Calculated properties

r2SCAN+rVV10 with HSE06 band edges run on Pbcn W2C(010) on Pna21 BeSiN2(010) (remark: this method failed a lab check: a barrier's change between two metals on one substrate) finished: electron barrier = 2.97 eV, hole barrier = 3.53 eV
r2SCAN+rVV10 with HSE06 band edges run on Pca2₁ HfO₂(100) deposited on Pnma LaBO₃(101) finished: valence offset (film less substrate) = -0.402 eV, conduction offset (film less substrate) = -1.09 eV